DFT results

At the optB88-vdW//r2SCAN+rVV10 level, the reaction C12H28NSi* → CH3* + C11H25NSi* at a full inhibitor layer of (dimethylamino)dimethyl(octyl)silane (bound by SiMe2(nOct)(NMe2) → SiC12H28N* + ½ H2; 1.1 per nm²) on clean (100) surface of TiN (supercell area of 1.78 nm²) (remark: r2SCAN+rVV10 missed its lab check on layers' densities and losses; a higher saddle may lie on the way; the saddle may be that of another motion) shows an activation barrier of 1.91 eV.
According to optB88-vdW//r2SCAN+rVV10, the reaction Ru(EtCp)2 → C14H17Ru* + H* (by C-H scission, on the surface's metal atoms; Ru(EtCp)2 = bis(ethylcyclopentadienyl)ruthenium) at a full inhibitor layer of (dimethylamino)trimethylsilane (bound by SiMe3(NMe2) → SiC3H9* + C2H6N*; 1.1 per nm²) on (2×2)-O/Ru(0001) with 1/4 ML of O at hcp sites (supercell area of 1.76 nm²) (remark: not checked against measurements; the inhibitors move aside, over an unknown barrier) has a transition-state energy (relative to the separated reactants) of 0.35 eV, an activation barrier (from the adsorbed state) of 1.51 eV, a shift of the transition-state energy by the inhibitor (inhibited less uninhibited surface, each at its best site) of 1.28 eV and a reaction energy (from the separated reactants to the adsorbed products) of -0.50 eV.
At the r2SCAN+rVV10 level, the reaction MoCl5 → MoCl4* + Cl* at a full inhibitor layer of (dimethylamino)trimethylsilane (bound by SiMe3(NMe2) → SiC5H14N* + ½ H2; 2.0 per nm²) on bare Rh(111) surface (supercell area of 0.99 nm²) (remark: not checked against measurements; r2SCAN+rVV10's magnetism here may be an artefact; the inhibitors move aside, over an unknown barrier) shows a reaction energy (from the separated reactants to the adsorbed products) of -3.72 eV.
At the transition-state theory on r2SCAN+rVV10 level, the reaction Hf(NMe2)4 → Hf(NMe2)3* + NMe2* (Hf(NMe2)4 = tetrakis(dimethylamido)hafnium) at a full inhibitor layer of diethyl disulfide (bound by Et2S2 → 2 C2H5S*; 2.7 per nm²), less one molecule per cell, on bare W(110) surface (1.48 nm² surface unit cell, gas-phase pressure of 10 Pa) (remark: not checked against measurements; an unconfirmed saddle; the inhibitors move aside, over an unknown barrier; the product can fall back, so it assumes a further step that takes 1 s; the reference layer relaxed to a lower form; with estimated vibrations) shows a log10 of the net rate per site in s⁻¹, ignoring competing reactions (150 °C) of -12.4, a log10 of the net rate per site in s⁻¹, ignoring competing reactions (250 °C) of -13.9 and a log10 of the net rate per site in s⁻¹, ignoring competing reactions (350 °C) of -14.8.
According to r2SCAN+rVV10, the reaction SiMe2Cl2 → SiMe2Cl* + Cl* (with one of the surface's OH pulled off it and onto the Si in the product's settled form, so that the unit has no bond to the surface; SiMe2Cl2 = dichlorodimethylsilane) on non-crystalline Al2O3 with 7.2 surface OH groups per square nanometer (supercell area of 1.11 nm²) (remark: not checked against measurements; a product has no bond to the surface, and might desorb; one patch of a glass that a learned potential made; the slab has a lower form) has a reaction energy (from the separated reactants to the adsorbed products, with the surface annealed) of -1.40 eV.
At the rev-vdW-DF2//r2SCAN+rVV10 level, the reaction SiC4H11* → C4H9* + SiH* + H* at a full inhibitor layer of butylsilane (bound by SiH3(nBu) → SiC4H11* + ½ H2; 6.1 per nm²) on bare Cu(111) surface (supercell area of 1.48 nm²) (remark: r2SCAN+rVV10 missed its lab check on layers' densities and losses; other bonds change too; the products may lie far above their lowest places) shows a reaction energy (to the adsorbed products) of 1.49 eV.
According to optB88-vdW//r2SCAN+rVV10, the reaction Ru(tmm)(CO)3 → Ru(tmm)(CO)2* + CO (Ru(tmm)(CO)3 = tricarbonyl(trimethylenemethane)ruthenium) at a full inhibitor layer of (3-aminopropyl)triethoxysilane (bound by APTES + H* → SiC7H18NO2* + C2H6O; 0.7 per nm²) on methyl-terminated amorphous SiO2 with residual OH (2.8 Si-CH3 and 1.4 OH per nm²), a model of SiOCH (supercell area of 1.45 nm²) (remark: not checked against measurements; one patch of a glass that a learned potential made; the slab may have a lower form) has a transition-state energy (relative to the separated reactants) of 0.95 eV, an activation barrier (from the adsorbed state) of 1.83 eV, a shift of the transition-state energy by the inhibitor (inhibited less uninhibited surface, each at its best site) of 0.00 eV, a reaction energy (from the separated reactants to the adsorbed products) of 0.91 eV and a reaction energy (from the separated reactants to the separated products) of 1.18 eV.
At the transition-state theory on optB88-vdW//r2SCAN+rVV10 level, MoO2Cl2 adsorbed on a full inhibitor layer of 1-octanethiol (bound by OctSH → C8H17S* + ½ H2; 5.9 per nm²), less one molecule per cell, on bare Mo(110) surface (supercell area of 1.54 nm²) (remark: not checked against measurements; it binds more strongly between the inhibitors; the adsorbed precursor has a lower state, perhaps behind a barrier; the reference layer relaxed to a lower form; with estimated vibrations) shows a Arrhenius activation energy of molecular desorption (400 °C) of 0.62 eV, a log10 of the rate constant of molecular desorption in s⁻¹ (250 °C) of 10.4, a log10 of the rate constant of molecular desorption in s⁻¹ (400 °C) of 11.8 and a log10 of the rate constant of molecular desorption in s⁻¹ (550 °C) of 12.6.
According to transition-state theory on r2SCAN+rVV10, the reaction Ru(acac)2(CO)2 → Ru(acac)2(CO)* + CO (Ru(acac)2(CO)2 = bis(acetylacetonato)dicarbonylruthenium) on non-crystalline TiO2 with 4.1 surface OH groups per square nanometer (1.46 nm² surface unit cell, gas-phase pressure of 10 Pa) (remark: this method missed its lab check on sticking probabilities; a lower, reacted state exists; one patch of a glass that a learned potential made; with estimated vibrations) has a log10 of the net rate per site in s⁻¹, ignoring competing reactions (150 °C) of -6.9, a log10 of the net rate per site in s⁻¹, ignoring competing reactions (250 °C) of -6.2, a log10 of the net rate per site in s⁻¹, ignoring competing reactions (350 °C) of -5.7 and a log10 of the net rate per site in s⁻¹, ignoring competing reactions (450 °C) of -5.3.
According to optB88-vdW//r2SCAN+rVV10, H2 adsorbed on a full inhibitor layer of ethanol (bound by EtOH + OH* → C2H5O* + H2O; 4.5 per nm²) on hydroxylated monoclinic ZrO2(-111), with 4.5 bridging OH per nm² (1.33 nm² cell) (remark: r2SCAN+rVV10 missed its lab check on layers' densities and losses) has a molecular adsorption energy (negative if bound) of -0.14 eV.
According to transition-state theory on r2SCAN+rVV10, the reaction C4H10O3P* + H* → BuPO3H2 at a full inhibitor layer of butylphosphonic acid (bound by BuPO3H2 + OH* → PC4H10O3* + H2O; 1.4 per nm²) on W native oxide, modeled as a-WO3 with 4.1 OH/nm² (supercell area of 1.46 nm²) (remark: this method missed its lab check on layers' densities and losses; one patch of a glass that a learned potential made; the reference surface relaxed to a lower form) has a log10 of the net rate per site in s⁻¹, ignoring competing reactions (150 °C) of -8.9, a log10 of the net rate per site in s⁻¹, ignoring competing reactions (250 °C) of -3.2, a log10 of the net rate per site in s⁻¹, ignoring competing reactions (350 °C) of 0.7 and a log10 of the net rate per site in s⁻¹, ignoring competing reactions (450 °C) of 3.4.
According to transition-state theory on optB88-vdW//r2SCAN+rVV10, Ge2H6 adsorbed on non-crystalline HfO2 with 6.7 surface OH groups per square nanometer (supercell area of 1.19 nm²) (remark: not checked against measurements; one patch of a glass that a learned potential made) has a Arrhenius activation energy of molecular desorption (250 °C) of 0.58 eV, a log10 of the rate constant of molecular desorption in s⁻¹ (150 °C) of 8.5, a log10 of the rate constant of molecular desorption in s⁻¹ (250 °C) of 9.9, a log10 of the rate constant of molecular desorption in s⁻¹ (350 °C) of 10.7 and a log10 of the rate constant of molecular desorption in s⁻¹ (450 °C) of 11.3.
At the transition-state theory on rev-vdW-DF2//r2SCAN+rVV10 level, the reaction Ru(EtCp)2 → C14H17Ru* + H* (by C-H scission; Ru(EtCp)2 = bis(ethylcyclopentadienyl)ruthenium) at a full inhibitor layer of butanethiol (bound by BuSH + OH* → C4H9S* + H2O; 4.1 per nm²) on amorphous MoO3, OH coverage 4.1 nm⁻² (native MoOx model) (1.46 nm² surface unit cell, gas-phase pressure of 10 Pa) (remark: not checked against measurements; a higher saddle may lie on the way; a surface atom is drawn up, over an unknown barrier; from a constrained structure, not a true saddle; its electronic state is in doubt; one patch of a glass that a learned potential made; with estimated vibrations) shows a Arrhenius activation energy of the reaction from the adsorbed state (250 °C) of 2.50 eV, a log10 of the rate constant of the reaction from the adsorbed state in s⁻¹ (250 °C) of -10.5, a log10 of the reverse rate constant in s⁻¹ (250 °C) of 5.6 and a log10 of the forward rate per site in s⁻¹, ignoring the reverse reaction (250 °C) of -17.7.
According to transition-state theory on rev-vdW-DF2//r2SCAN+rVV10, the reaction [C5H14NSi]* + Hf(NMe2)4 → NMe2* + [C5H14NSi]Hf(NMe2)3* (Hf(NMe2)4 = tetrakis(dimethylamido)hafnium) at a full inhibitor layer of (dimethylamino)trimethylsilane (bound by SiMe3(NMe2) → SiC5H14N* + ½ H2; 1.9 per nm²) on distorted cubic TaN(100), bare (1.54 nm² surface unit cell, gas-phase pressure of 10 Pa) (remark: not checked against measurements; an upper limit; from a constrained structure, not a true saddle; its electronic state is in doubt; the final products' energy is unknown; the ideal slab's distortion is peculiar to this cell; the true top may be higher; with estimated vibrations) has a log10 of the net rate per site in s⁻¹, ignoring competing reactions (150 °C) of -32.3, a log10 of the net rate per site in s⁻¹, ignoring competing reactions (250 °C) of -27.8 and a log10 of the net rate per site in s⁻¹, ignoring competing reactions (350 °C) of -24.7.
At the transition-state theory on ωB97M-V//r2SCAN+rVV10 level, H2 adsorbed on Si(100)-(2×1), with one H on each dimer atom, carrying the product of Ru(chd)(CO)3 → Ru(chd)(CO)2* + CO (1.18 nm² surface unit cell, gas-phase pressure of 10 Pa) (remark: not checked against measurements) shows a log10 of the equilibrium fractional coverage by the intact molecule, ignoring reactions (250 °C) of -7.3.
According to transition-state theory on rev-vdW-DF2//r2SCAN+rVV10, H2 adsorbed on Cu2O(100) with 5.6 bridging OH per nm² (a model of copper's native oxide), carrying the product of Mo(cht)(CO)3 → Mo(cht)(CO)2* + CO (1.43 nm² surface unit cell, gas-phase pressure of 10 Pa) (remark: not checked against measurements; the reference surface relaxed to a lower form) has a log10 of the equilibrium fractional coverage by the intact molecule, ignoring reactions (250 °C) of -7.4.